First-principles data

formula; space group; system; functional; remark; result
adsorbed Cl atom on Cl-precovered Rh(211), precoverage 3.7 × 10¹⁴ cm⁻²; -; A = 1.07 nm²; RPBE//rev-vdW-DF2; the same calculation in rev-vdW-DF2 missed its lab check on clean surfaces; "adsorption energy E_ads (negative = bound) -2.65 eV; change in adsorption energy relative to the clean surface (positive = weaker binding) 0.75 eV"
model structure 4 for the SiO2-on-Si(001) system; -; "Si atom (bonded to 1 H at 1.47 Å and 3 Si at 2.38 to 2.43 Å; 0.8 Å into the Si from the interface) in a stack"; HSE06; one small model of the interface; Si IAO charge (ground state) 0.02 e
β-Si3N4(0001) covered with NH2 (6.0 nm⁻²) and NH (6.0 nm⁻²); -; "band of the twist of SiH2 bonded to I and N (mixed with the bend of NH bonded to two Si; skeletal bend at SiH2 bonded to I and N; one mode per cell) at the reacting site after the step N-H* + SiH2I2 → N-SiH2I* + HI, simulation cell of 1.5 nm²"; PBEsol; "not checked against measurements; the product may have lower forms; rough, from few k-points"; I_IR per cell (in-plane, x + y) 150 km/mol
amorphous HfO2 with 6.7 OH/nm²; -; "reaction O-H* + Hf(MeCp)2Me(OMe) → O-Hf(MeCp)2Me* + MeOH (Hf(MeCp)2Me(OMe) = methoxo(methyl)bis(methylcyclopentadienyl)hafnium) at a full inhibitor layer of butylphosphonic acid (bound by BuPO3H2 + OH* → PC4H10O3* + H2O; 3.3 per nm²), supercell area of 1.19 nm²"; optB88-vdW//r²SCAN+rVV10; "not checked against measurements; a spectator ligand has slipped on or left its metal; one patch of a glass that a learned potential made"; "reaction energy from the separated reactants to the adsorbed products 1.93 eV; net reaction energy with reactants and products at infinite separation 1.68 eV"
adsorbate-free TiN(100); -; reaction MoO2Cl2 → MoO2Cl* + Cl* (dissociative adsorption), surface supercell of 1.16 nm²; RPBE//r²SCAN+rVV10; not checked against measurements; "adsorption energy before reaction (negative if bound) -2.44 eV; reaction energy relative to the separated reactants -2.02 eV"
free-standing (101) slab of polar orthorhombic (Pca21) ZrO2 with 8 cation layers; -; biaxially strained by -3%, positive and negative faces capped with OH⁻ and H⁺ respectively, 1 of each per 35 Å² cell, polar axis [001]; r²SCAN+rVV10; not checked against measurements; "cation layer 1–2 spacing (numbering from the +P face) 1.739 angstrom; cation layer 2–3 spacing (numbering from the +P face) 1.853 angstrom; cation layer 3–4 spacing (numbering from the +P face) 1.882 angstrom; cation layer 4–5 spacing (numbering from the +P face) 1.882 angstrom; cation layer 5–6 spacing (numbering from the +P face) 1.858 angstrom; cation layer 6–7 spacing (numbering from the +P face) 1.958 angstrom"
gas-phase MoO2Br2···Si(NH2)4 prereaction complex leading to MoO(OSi(NH2)3)(NH2)Br2; -; "singlet; second reactant: a molecular model of an amino group; surface modeled: silicon nitride"; PBE0-D3(BJ)//ωB97X-D3(BJ); not checked against measurements; H − H(separated reactants) at 298 K -104.3 kJ mol⁻¹
the gas-phase reaction ZrCl3(NHtBu) → ZrCl3(NH2) + Me2C=CH2; -; -; ωB97M-V//PBE0-D3(BJ); not checked against measurements; "ΔH_298K for the reaction 76.9 kJ mol⁻¹; ΔG_rxn at 298 K and 1 bar 17 kJ mol⁻¹; ΔG_rxn at 500 K and 1 bar -26 kJ mol⁻¹; ΔG_rxn at 700 K and 1 bar -69 kJ mol⁻¹"
free pair of neutral silicon and bromine atoms; -; lowest state found, E(AB) − E(A) − E(B); scalar-relativistic ωB97M-V; not checked against measurements; "V(r = 1.8 Å) -1.481 eV; V(r = 2 Å) -3.380 eV"
single Mo atom on unsupported pristine single-layer graphene at 4% equibiaxial tensile strain; -; at the top of the penetration barrier; r²SCAN+rVV10; -; "out-of-plane distance from the center plane of the sheet 0.35 angstrom; QTAIM charge of Mo 1.47 e; Hirshfeld spin moment of Mo 0.50 μ_B; total magnetic moment 0 μ_B; minimum Mo–C separation 1.93 angstrom; E_def(sheet) 11.46 eV"
low-density amorphous structure of InGaZnO4 at 5.24 grams per cubic centimetre; -; O atom (bonded to 1 Ga and 3 Zn at 1.90 to 2.04 Å), non-defective cell, melt-quench realization 7; HSE06 on r²SCAN geometries; "such values missed their lab check; a learned potential made the glass"; ¹⁷O NMR quadrupolar coupling parameter C_Q -1.45 MHz
gas-phase reaction Al(C2H5)Br2 → AlHBr2 + C2H4; -; -; r²SCAN+rVV10//PBE0-D3(BJ); the same calculation in ωB97M-V missed its lab check; ΔH_298K of reaction 139.0 kJ mol⁻¹
alpha-Al2O3; -; Cr_Al; HSE06; this method missed its lab check on levels; free-to-bound emission linewidth at 300 K (hole capture in charge state -1) 0.89 eV
atomic N adsorbed on Si0.5Ge0.5(100)-(2×1), with one H on each dimer atom; -; 0.82/nm² coverage; RPBE-D3//r²SCAN+rVV10; "not checked against measurements; one random arrangement of the alloy; at best metastable, as a reacted form is lower in r2SCAN+rVV10; a bond of the surface opens"; "adsorption energy (negative if bound) -4.26 eV; binding energy relative to ½ N2 (negative = more stable than ½ N2) 0.80 eV"
single adatom of Cu on the Ru(0001) substrate capped with one pseudomorphic Al layer; -; -; r²SCAN+rVV10; the added element's arrangement is assumed; "d_min(adatom–Al) at the lowest-energy adsorption site 2.37 angstrom; vertical distance above the outermost atom of the clean surface, at the minimum-energy site 1.72 angstrom; size of the adatom's Hirshfeld spin moment at its lowest-energy binding site 0.00 μ_B; E_hcp − E_fcc -0.014 eV"
clean (0001) surface of cobalt; -; "reaction [C6H5N]H* + MoO2Cl2 → [C6H5N]MoO2Cl* + HCl at a full inhibitor layer of aniline (bound by aniline → C6H6N* + ½ H2; 2.0 per nm²), 1.47 nm² surface unit cell, gas-phase pressure of 10 Pa"; transition-state theory on rev-vdW-DF2//r²SCAN+rVV10; "not checked against measurements; from a constrained structure, not a true saddle; with estimated vibrations"; "Arrhenius activation energy at 400 °C, relative to the adsorbed state 0.76 eV; log10(k/s⁻¹) from the adsorbed state at 400 °C 7.5; log10 of the back-reaction rate constant in s⁻¹ at 400 °C 6.0; log10 of the reaction probability per surface collision at 400 °C -0.6"
Sc_Ti substitutional defect at the 180° DW on (100) in tetragonal PbTiO3; -; coherently strained on SrTiO3, defect in the -1 charge state at (0.5, 0.5, 0.5) of the non-polar reference cell, areal defect density on the wall 1/65 Å⁻²; PBEsol on r²SCAN+rVV10 geometries; "not checked against measurements; uncorrected for its images' field, which can attract the wall"; "binding energy between defect and domain wall, E_b > 0 for attraction 0.092 eV; absolute difference in defect energy between the two domains 0.001 eV"
near-interface regular Zn–O bond, a-Al2O3 on a-InGaZn4O7; -; 0.1 Å into the amorphous InGaZn4O7 from interface 2, total charge 0, reaction: Zn-O + H2O → Zn-OH + H-O; r²SCAN+rVV10; "one path at one site in one model; the bonds that change differ from those named; an end point may not be fully relaxed; more than one step, with one saddle converged; not checked against measurements"; saddle-point energy relative to the neutral site and H2O at infinite separation 1.17 eV
Al/Co-terminated CoAl(110) with adsorbed O2; -; -; rev-vdW-DF2; "this method missed its lab check on binding energies; some starts fell apart, so it may be short-lived"; "Gibbs adsorption energy within the harmonic approximation at 200 °C and 10 Pa -1.04 eV; Gibbs adsorption energy within the harmonic approximation at 300 °C and 10 Pa -0.79 eV; Gibbs adsorption energy within the harmonic approximation at 400 °C and 10 Pa -0.55 eV"
body-centered cubic Mo; -; S_Mo; r2SCAN; the same calculation in PBEsol missed its lab check; "relaxation volume -3.0 Å³; biaxial strain coefficient of the defect formation energy ((110) plane, tensile positive), lowest value over all orientations 56 meV/%; (dE_f/dε_∥)_max over orientations, (110) biaxial strain, tension positive 60 meV/%; strain derivative of the defect formation energy for uniaxial stress along [100] (tensile strain positive), minimum over defect orientations 24 meV/%; maximum ∂E_form/∂ε over orientations, uniaxial tension along [100] with lateral relaxation 30 meV/%"
gas-phase EI fragmentation pathway GaF3 + e⁻ → GaF2 + F⁺ + 2e⁻; -; -; r²SCAN-D4//ωB97X-D3(BJ); not checked against measurements; E_th (thermochemical, 0 K) 22.56 eV
Al3Ni2; P-3m1, trigonal; O_i migration, easiest diffusion direction, lying in (001); RPBE + harmonic transition-state theory on rescaled r²SCAN geometries and vibrations; "not checked against measurements; a lower path may have been missed; reaching this path from the most stable site may cost more"; "log10 of the diffusion coefficient in m²/s at 100 °C -17.8; log10 of the diffusion coefficient in m²/s at 400 °C -13.2; log10 of the diffusion coefficient in m²/s at 800 °C -11.1; diffusion activation energy Q (from the slope of the Arrhenius plot at 400 °C) 0.76 eV; log10 of the diffusion pre-exponential factor D_0 (m²/s) at 400 °C -7.5"
Ca and Ti co-doped wurtzite AlN (8.33% and 8.33% of cation sites, respectively); -; σ = 0, monodomain, single SQS configuration, Al40Ca4Ti4N48; HSE06; the same calculation in r2SCAN+rVV10 missed its lab check; "piezoelectric coefficient d33 8.1 pm/V; piezoelectric coefficient d31 -3.1 pm/V; piezoelectric coefficient d15 -3.0 pm/V; d33,f of a substrate-clamped film along the c axis 5.65 pm/V"
AlN; P6_3mc, hexagonal; cleavage along a (10-10) plane decorated with H interstitials, wurtzite-type, 1 H per planar primitive cell (6.47 at./nm²), electrically neutral cell, fracture through the 1.79 Å gap between atomic planes, Al and N in the outermost layer of each face; r²SCAN+rVV10 on r²SCAN geometries; "not checked against measurements; may depend on the slab's thickness"; "change in relaxed work of separation per H atom (bulk-to-surface segregation energy, negative if embrittling) -3.07 eV; change in relaxed work of separation ΔW_sep/W_sep,0 relative to the pure crystal -60.8 %; energy per unit cross-sectional area to cleave into two relaxed surfaces 2.06 J/m2"
the gas-phase dissociative electron attachment e⁻ + TiCl2(OH)2 → TiCl2(OH) + OH⁻; -; -; r²SCAN-D4//ωB97X-D3(BJ); not checked against measurements; E_th (thermochemical, 0 K) 2.98 eV
amorphous In-Ga-Zn-O (In:Ga:Zn = 1:1:2); -; "O atom (bonded to 1 Ga and 2 Zn; 3.56 Å from the defect) at interstitial H (charge +1; as a hydroxyl; nearest metals Zn at 2.6 Å, In at 2.6 Å, In at 2.8 Å, Zn at 2.8 Å and Ga at 3.0 Å)"; LAK on r²SCAN geometries; "such values missed their lab check; a learned potential made the glass"; ¹⁷O NMR quadrupolar coupling parameter C_Q 4.03 MHz
reaction of adsorbed MoO2(NH)Cl2 with adsorbed H to produce adsorbed MoO2(NH)Cl and HCl on the Mo/N-terminated (001) surface of β-Mo2N; -; -; optB88-vdW//rev-vdW-DF2; "this method puts whole depositions too far uphill; the program warned about an electronic state"; ΔE_rxn (species adsorbed separately) 0.79 eV
pristine tungsten (110) surface; -; one impact of a neutral 50 eV Ar atom, incident along the normal, on a line that passes 0.87 Å from W at the top and 0.84 Å from W 2.1 Å below the top, slab at 0 K, at the moment of the greatest force on the projectile; r²SCAN+rVV10 on r²SCAN geometries; "not checked against measurements; one trajectory, not a mean"; potential energy relative to the slab at rest and the projectile at infinity 29.10 eV
S_i (within the layer) in free-standing monolayer WSSe (Janus 2H); -; -; r²SCAN+rVV10; "the same atoms are lower as another defect; such values missed their lab check"; "(2+/+) CTL above the VBM -0.59 eV; (2+/+) CTL below the CBM 2.45 eV; CTL (+2/+1) w.r.t. vacuum -6.26 eV; (+/0) CTL above the VBM 0.26 eV; (+/0) CTL below the CBM 1.59 eV; CTL (+1/0) w.r.t. vacuum -5.41 eV"
Al7BN8; Cm; interstitial Mg, an ordered alloy; r²SCAN with HSE06 band edges; "a lower state may be missing; the carriers may be the host's own; a further charge may be stable"; maximum stable charge state, q_max 2 e
Al(CH3CH(CH2)CH3)2F → Al(CH3CH(CH2)CH3)2 + F (all species adsorbed, Al3Ta(110), Al termination); -; -; harmonic transition-state theory on rev-vdW-DF2; this method missed its lab check on barriers; "log10 of the rate constant of the forward reaction in s⁻¹ at 200 °C 6.9; log10 of the rate constant of the forward reaction in s⁻¹ at 300 °C 8.1; log10 of the rate constant of the forward reaction in s⁻¹ at 400 °C 8.9; log10 of the reverse rate constant in s⁻¹ at 300 °C, per site at unit coverages 12.9; log10 of the probability of reaction per surface impingement from the gas at 300 °C 0.0"
gaseous TiCl3(NHiPr); -; -; PBE0-D3(BJ); -; "magnitude of the dipole moment 3.84 D; HOMO level -7.91 eV; calculated HOMO-LUMO separation 5.01 eV; vibrational zero-point energy 300.3 kJ mol⁻¹; S°(298 K) 456 J/(mol K); ω of the strongest IR band (harmonic) 502 cm^-1"